Simulation summary

[r2SCAN+rVV10] face-centered cubic platinum(111) deposited on rhombohedral lithium cobalt oxide (0001) (remark: this method failed a lab check: work of separation): work of separation W_sep = 1.22 J/m^2
[r2SCAN+rVV10] body-centered cubic tantalum(110) deposited on bixbyite dysprosium oxide (110) (remark: this method failed a lab check: work of separation): work of separation W_sep = 1.79 J/m^2
[r2SCAN+rVV10] face-centered cubic aluminum(100) deposited on cubic lead titanate (100) (remark: this method failed a lab check: work of separation): work of separation W_sep = 1.63 J/m^2
[r2SCAN+rVV10] β-TeO3(01-12) deposited on tetragonal tin dioxide (100): work of separation W_sep = 1.77 J/m^2, smallest cross-interface atomic separation = 1.90 Å, interface dipole barrier = 1.53 eV
[r2SCAN+rVV10] rhombohedral MgAl2Se4(0001) deposited on tetragonal AlInP2(100) [zincblende (110)]: work of separation W_sep = 0.192 J/m^2, smallest cross-interface atomic separation = 3.45 Å, interface dipole barrier = -0.163 eV
[r2SCAN+rVV10] orthorhombic titanium digermanide (111) deposited on tetragonal TiAlN2(001) [rock salt (100)]: work of separation W_sep = 1.70 J/m^2, smallest cross-interface atomic separation = 2.56 Å, contact potential difference Φ(TiGe2) − Φ(TiAlN2) = 2.79 eV
[r2SCAN+rVV10] gold(001) bonded to polar orthorhombic hafnia-structured zirconia(110) (remark: this method failed a lab check: a work of adhesion's change between two substrates): work of separation W_sep = 1.07 J/m^2, metal–substrate work of adhesion W_a (not exceeding 2σ_metal) = 1.07 J/m^2, equilibrium wetting angle θ_eq = 103 deg
[r2SCAN+rVV10] cubic strontium telluride (100) deposited on orthorhombic Ag2BaSnSe4(001): work of separation W_sep = 0.346 J/m^2, smallest cross-interface atomic separation = 2.87 Å, interface dipole barrier = -0.556 eV
[r2SCAN+rVV10] hexagonal tantalum disilicide (0001) deposited on hexagonal niobium disilicide (0001), fit 2: work of separation W_sep = 5.31 J/m^2, smallest cross-interface atomic separation = 2.55 Å, contact potential difference Φ(TaSi2) − Φ(NbSi2) = 0.226 eV
[r2SCAN+rVV10] tetragonal BaNb7O9(001) deposited on orthorhombic phosphorus pentoxide (100) (remark: this method failed a lab check: work of separation): work of separation W_sep = 1.01 J/m^2
[r2SCAN+rVV10] orthorhombic SrCaGe(100) deposited on rhombohedral KPrTe2(10-14): work of separation W_sep = 0.705 J/m^2, smallest cross-interface atomic separation = 3.11 Å, interface dipole barrier = -0.958 eV
[r2SCAN+rVV10] trigonal lanthanum oxyselenide (01-11) deposited on tetragonal copper indium sulfide (101): work of separation W_sep = 0.655 J/m^2, smallest cross-interface atomic separation = 2.06 Å, interface dipole barrier = -1.10 eV
[r2SCAN+rVV10] P42/nmc HfO2(001) on Fm-3m SrO(100): work of separation W_sep = 1.25 J/m^2, smallest cross-interface atomic separation = 2.59 Å, interface dipole barrier = 2.52 eV
[r2SCAN+rVV10] monoclinic HZO(001) [ferroelectric hafnia (100)] deposited on cubic manganese sulfide (100): work of separation W_sep = 1.56 J/m^2, smallest cross-interface atomic separation = 2.03 Å, interface dipole barrier = 0.485 eV
[r2SCAN+rVV10] Im-3m Fe(110) on Fm-3m Co2FeAl(110): work of separation W_sep = 5.72 J/m^2, smallest cross-interface atomic separation = 2.41 Å, contact potential difference Φ(Fe) − Φ(Co2FeAl) = 0.216 eV
[r2SCAN+rVV10] hexagonal magnesium(10-11) deposited on FeB-type titanium monoboride (001): work of separation W_sep = 3.00 J/m^2, smallest cross-interface atomic separation = 2.38 Å, contact potential difference Φ(Mg) − Φ(TiB) = -0.0119 eV
[r2SCAN+rVV10] cubic boron arsenide (110) deposited on cubic germanium telluride (110): work of separation W_sep = 0.968 J/m^2, smallest cross-interface atomic separation = 2.05 Å, interface dipole barrier = 0.487 eV
[r2SCAN+rVV10] tetragonal InGaP2(100) [zincblende (110)] deposited on tetragonal Na2HgO2(110): work of separation W_sep = 0.601 J/m^2, smallest cross-interface atomic separation = 2.23 Å, interface dipole barrier = 2.35 eV
[r2SCAN+rVV10] cubic cobalt chromite (100) deposited on rhombohedral sodium yttrium sulfide (10-14): work of separation W_sep = 1.38 J/m^2, smallest cross-interface atomic separation = 2.15 Å, interface dipole barrier = 1.58 eV
[r2SCAN+rVV10] fcc copper(100) deposited on columbite-type calcium metaniobate (010) (remark: this method failed a lab check: work of separation): work of separation W_sep = 1.03 J/m^2
[r2SCAN+rVV10] tetragonal Nb5Se4(110) deposited on hexagonal ruthenium(10-10): work of separation W_sep = 2.76 J/m^2, smallest cross-interface atomic separation = 2.43 Å, contact potential difference Φ(Nb5Se4) − Φ(Ru) = -1.00 eV
[r2SCAN+rVV10] hexagonal Mo2GaC(0001) deposited on cubic tantalum nitride (100), fit 2: work of separation W_sep = 3.68 J/m^2, smallest cross-interface atomic separation = 2.20 Å, contact potential difference Φ(Mo2GaC) − Φ(TaN) = 1.55 eV
[r2SCAN+rVV10] rhodium(001) bonded to tetragonal zirconia-structured hafnium oxide (101) (remark: this method failed a lab check: a work of adhesion's change between two substrates): work of separation W_sep = 1.64 J/m^2, metal–substrate work of adhesion W_a (not exceeding 2σ_metal) = 1.64 J/m^2, equilibrium wetting angle θ_eq = 118 deg
[r2SCAN+rVV10] monoclinic vanadium pentoxide (001) deposited on loellingite iron diarsenide (001): work of separation W_sep = 1.26 J/m^2, smallest cross-interface atomic separation = 1.75 Å, interface dipole barrier = 2.70 eV
[r2SCAN+rVV10] cubic germanium telluride (100) deposited on rhombohedral calcium cyanamide (01-12), fit 2: work of separation W_sep = 0.408 J/m^2, smallest cross-interface atomic separation = 2.19 Å, interface dipole barrier = 0.973 eV
[r2SCAN+rVV10] P21/m TiS3(001) on Fddd Ag2SO4(111): work of separation W_sep = 0.520 J/m^2, smallest cross-interface atomic separation = 2.50 Å, interface dipole barrier = -0.516 eV
[r2SCAN+rVV10] P63/mmc Sc2O2S(0001) on Pmn21 Cu2CdGeS4(110): work of separation W_sep = 0.412 J/m^2, smallest cross-interface atomic separation = 2.28 Å, interface dipole barrier = -0.348 eV
[r2SCAN+rVV10] Fm-3m Ir(111) on F-43m AlAs(111)A (remark: this method failed a lab check: work of separation): work of separation W_sep = 2.36 J/m^2
[r2SCAN+rVV10] I41/amd Sn(110) on Pm-3m TmTl(110), fit 2: work of separation W_sep = 1.69 J/m^2, smallest cross-interface atomic separation = 3.07 Å, contact potential difference Φ(Sn) − Φ(TmTl) = 0.647 eV
[r2SCAN+rVV10] hexagonal cadmium(0001) deposited on rhombohedral Ba3As2O8(0001) (remark: this method failed a lab check: work of separation): work of separation W_sep = 0.480 J/m^2
[r2SCAN+rVV10] face-centered cubic platinum(100) deposited on tetragonal barium orthoplumbate (001) (remark: this method failed a lab check: work of separation): work of separation W_sep = 1.38 J/m^2
[r2SCAN+rVV10] orthorhombic scandium(III) sulfide (001) deposited on tetragonal germanium dioxide (100): work of separation W_sep = 0.457 J/m^2, smallest cross-interface atomic separation = 2.17 Å, interface dipole barrier = -0.679 eV